DFT results

[DFT (PBEsol)] LaY3O6 [Cm], +1.6% uniaxial strain along [001] (remark: doubtful): hole effective mass m_h* harmonically averaged over directions = 1.070 mₑ
[r2SCAN meta-GGA] brownmillerite-type Sr2In2O5 (remark: doubtful): hole effective mass m_h* harmonically averaged over directions = 0.745 mₑ
[r2SCAN meta-GGA] Mg3ZnCd2S3Se3 [Cm, monoclinic], -3% uniaxial strain along [010]: hole effective mass m_h* harmonically averaged over directions = 0.465 mₑ, E_strained − E_unstrained = 4.241 meV/atom, applied uniaxial stress (σ > 0 for tension) = -1.798 GPa
[DFT (PBE)] MgSnSi2O7 [C2], +2.25% shear strain between [001] and [010] (remark: doubtful): hole effective mass m_h* harmonically averaged over directions = 2.422 mₑ
[DFT (PBEsol)] Pb3ZrTi2O9 [Pmm2], -1% biaxial strain in the (001) plane (remark: doubtful): hole effective mass m_h* harmonically averaged over directions = 0.499 mₑ
[DFT-LDA] SnGeSeTe [R3m, rhombohedral] (remark: doubtful): hole effective mass m_h* harmonically averaged over directions = 0.186 mₑ
[rVV10] ordered Ge0.5Si0.5P [P3m1, trigonal]: hole effective mass m_h* harmonically averaged over directions = 0.446 mₑ
[rev-vdW-DF2] PbZnS2 [R-3m, rhombohedral], -4.5% biaxial strain in the (0001) plane, other dimensions held: hole effective mass m_h* harmonically averaged over directions = 0.276 mₑ, E_strained − E_unstrained = 35.88 meV/atom, average in-plane stress (tensile positive) = -5.374 GPa